r2SCAN meta-GGA gives CaZnBiF (P4/nmm, No. 129) an electron effective mass of 0.18 electron masses. DFT-LDA predicts that Sr3ZrTi2O9 (Cmmm, No. 65) has an electron effective mass of 0.57 electron masses. DFT-LDA predicts that Ga3Al2P4As (Cm) (+3% uniaxial strain along [001]) (remark: doubtful) has an electron effective mass of 0.35 electron masses. rev-vdW-DF2 predicts that WMo3Te8 (Imm2, No. 44) (under 3 GPa) (remark: doubtful) has an electron effective mass of 0.42 electron masses. DFT (PBE) predicts that Cd5S4Se (R3m, No. 160) has an electron effective mass of 0.10 electron masses. Experiment gives unstrained WO3 (P21/c) an electron mass of 0.9 m_e (298 K, approximate value). r2SCAN meta-GGA predicts that WO3 (Pm-3m, No. 221) ((001) in-plane biaxial strain of +0.5%) (remark: doubtful) has an electron effective mass of 0.26 electron masses. GFN1-xTB (tight binding) gives SnSi5C6 (Cm, No. 8) (uniaxial strain ∥ [001]: -0.75%) an electron effective mass of 0.70 electron masses. DFT (PBEsol) gives LiAsO3 (R-3c, No. 167) ((0001) in-plane biaxial strain of +1%) an electron effective mass of 0.41 electron masses. DFT-LDA gives BaPbTi2O6 (I4mm, No. 107) (remark: doubtful) an electron effective mass of 0.66 electron masses. r2SCAN meta-GGA predicts that YAl3N4 (P3m1, No. 156) (in the unit cell of ScAl3N4) (remark: doubtful) has an electron effective mass of 0.39 electron masses. DFT (PBEsol) gives Sr4ZrTi3O12 (Pmmm, No. 47) (under 2 GPa) an electron effective mass of 0.59 electron masses. DFT-LDA predicts that SnSi7C8 (P3m1, No. 156) (+6.75% [11-20]/[0001] shear strain) has an electron effective mass of 0.44 electron masses. rSCAN predicts that MgO (Fm-3m, No. 225) ([111] axis strained by +3%, remaining dimensions unchanged) has an electron effective mass of 0.34 electron masses. mBJ predicts that Al2PAs (R3m, No. 160) has an electron effective mass of 0.37 electron masses. DFT (PBE) gives LiSbHf2O6 (I-42m, No. 121) (under 2 GPa) an electron effective mass of 0.48 electron masses. DFT (PBEsol) gives KYS2 (R-3m, No. 166) (uniaxial strain ∥ [11-20]: +1.5%) (remark: doubtful) an electron effective mass of 0.55 electron masses.